{"formula": "aqueous Si-N bond-breaking etch reaction between two HF molecules and the Si(NH2)(OH)2-N(SiH3)2 cluster model of SiN_x", "case": "associative mechanism, 3 additional explicit waters, preformed etchant complex at 1 mol/L", "xc": "ωB97M-V/SMD//B3LYP-D4", "remark": "this method missed its lab check", "electronic energy of the third intermediate relative to the separated reactants (adduct) [kJ/mol]": -129.5, "electronic energy of the fourth transition state relative to the separated reactants (3 H transfers) [kJ/mol]": -89.4, "electronic energy of the fourth intermediate relative to the separated reactants (adduct) [kJ/mol]": -147.7, "electronic energy of the fifth transition state relative to the separated reactants (Si-N breaks) [kJ/mol]": -120.7, "electronic energy of the product complex relative to the separated reactants [kJ/mol]": -172.7}
{"formula": "Si–N bond scission in SiF3-NHSi(CH3)3, a molecular model of SiCN, via acidic hydrolysis with H3O⁺ in water", "case": "3 additional explicit H₂O, etchant at 1 mol L⁻¹, associative reaction path", "xc": "ωB97M-V/SMD//B3LYP-D4", "remark": "this method missed its lab check; probably too high, as the hydronium must stay beside the bond", "electronic energy of the third intermediate relative to the separated reactants (adduct) [kJ/mol]": -85.7, "electronic energy of the fourth transition state relative to the separated reactants (Si-N breaks and H transfer) [kJ/mol]": -32.1, "electronic energy of the product complex relative to the separated reactants [kJ/mol]": -119.0}